OH on the bare CoSi₂(111) surface, terminated by a complete Si-Co-Si trilayer, coverage 0.91 per nm², intact
functional: vdW-DF2
shortest bond length between an O atom of the adsorbate and an Si atom of the surface: 1.73 angstrom